At the HSE06 hybrid DFT level, Ba3F3N (P21/m, #11) shows a lattice parameter a of 7.627 angstrom, a cell parameter along the b axis of 4.041 angstrom and a unit-cell edge length c of 10.64 angstrom.
At the SOGGA level, CuMo2Ru(110) surface (P4mm, #99) (slab thickness = 9.0 Å) shows a work function Φ of 4.82 eV.
According to MACE-MPA-0 (machine-learned potential), GaO4Ta (I41md, #109) (remark: without LO-TO splitting) has a highest phonon wavenumber at q = 0 (without LO–TO splitting) of 821 cm^-1.
At the vdW-DF2 level, a substitutional Bi impurity at the Sn site (Bi_Sn) in GeS2Se4Sn2 (C2/m, #12) (substitution level 1/6) (remark: doubtful: it includes the strain energy of another functional's geometry) shows an energy of substitution of 0.74 eV.
According to DFT (PBEsol), O4TiZr (P2/c, #13) has a lattice parameter a of 4.899 angstrom, a cell parameter along the b axis of 5.123 angstrom, a unit-cell edge length c of 5.044 angstrom, a ρ of 5.380 g/cm³, a mean nearest-neighbor separation of 1.927 angstrom and a conventional unit cell angle β of 97.92 deg. As measured, O4TiZr (orthorhombic, Pbcn) has a density of 5.15 g/cm³ (theoretical density from unit cell).
According to r2SCAN meta-GGA, a neutral missing Ba atom (v_Ba) (site 2 of 2) in Ba2NiPt (R3m, #160) (28-atom supercell) has an average outward breathing displacement of the defect's nearest neighbours of 0.023 angstrom and a largest displacement magnitude among host-lattice atoms of 0.088 angstrom.
According to BEEF-vdW, AlC2Nb4Si (P-6m2, #187) has a DOS near E_F (about ±0.4 eV) of 0.396 states/eV per atom.
According to r2SCAN meta-GGA, KFeAgF6 (C2) has a calculated energy band gap of 1.04 eV.